Computed values

PBEsol gives Br2H4O2Sr [C2/m] a mean distance from Br to its 2 nearest neighbours of 2.279 Å.